monoclinic Au1 Ca1 O2 [C2/m]
functional: LDA
formation energy: -1.85 eV per atom

C54 titanium disilicide [Fddd], -0.8% isotropic strain within the (100) plane
functional: r2SCAN
electron-phonon coupling constant λ: 0.287
electrons' mean free path at 300 K: 12.89 nm